formula & space group & functional & result \\
\hline
Sr2CuCrO3S & No. 129 & r2SCAN & magnitude of e²qQ/h at the Cr site 25.3 MHz; highest nuclear quadrupole resonance frequency of chromium 12.7 MHz; main component Vzz of the EFG tensor at S 1.86 ×10²¹ V/m²; asymmetry parameter η of the S EFG tensor 0.00; magnitude of e²qQ/h at the S site 3.11 MHz; highest nuclear quadrupole resonance frequency of sulfur 1.56 MHz \\
Mn(H2PO4)2·4H2O & No. 2 & r2SCAN+U+rVV10 shifted to the HSE06 gap & n (λ = 589 nm, E at 43° to c) 1.53; refractive index at 589 nm for light polarized at 34° to a 1.53; 589 nm refractive index along an indicatrix axis inclined at 47° to b 1.56 \\
PuS2 & No. 129 & r2SCAN & formation enthalpy -1.77 eV per atom \\
BiAlRhO6 & No. 163 & r2SCAN & μ_0M_s 0.12 T; spin polarization of the density of states at the Fermi level -95 % \\